Simulation summary

Compound  Space group  Functional  Result
IrRhCu2  P3m1  PET-OMat-S (machine-learned potential)  volume 13.3 Å^3/atom
CsCl-type TiRu  -  r2SCAN  electronic DOS in a window of about ±0.2 eV centered on the Fermi energy 0.225 states/eV per atom; ⟨vF⟩ 7.493 10⁵ m/s; Voigt–Reuss–Hill shear modulus 118.7 GPa; Young's modulus (Voigt–Reuss–Hill average) 303.7 GPa; c11 456.2 GPa; c12 116.3 GPa